Simulation summary

[PET-MAD-S 1.6 (machine-learned potential)] CuAlSTe (space group I212121): volume = 22.5 Å³ per atom
[PBEsol] rock-salt InSe (space group Fm-3m), +3% uniaxial strain along [001]: volume = 24.7 Å³ per atom
[PBEsol] CuScCl4 (space group I-4), with the lattice vectors of CuInCl4: static dielectric constant = 5.2
[HSE06] Ti4MoIr3 (space group P4/mmm): density of states within about 0.2 eV of the Fermi level = 0.637 states/eV per atom
[PBEsol] TiZr2MoN4 (space group P3m1): volume = 10.9 Å³ per atom
[PBEsol] SrCuCl4 (space group I4/mcm) (remark: not the ground state): shear modulus (Hill average) = 10.33 GPa, Young's modulus (Hill average) = 28.47 GPa, elastic constant C11 = 54.29 GPa, elastic constant C12 = 28.63 GPa, elastic constant C13 = 29.06 GPa, elastic constant C33 = 68.97 GPa
[LMBJ] KLuTe2 (space group R-3m): mean electron effective mass = 0.52 electron masses
[PET-OMAD-S (machine-learned potential)] BaPt2Zn2 (space group I4/mmm), [100]–[001] shear strain: +3.38% (remark: without LO-TO splitting): highest zone-center phonon frequency = 179 cm⁻¹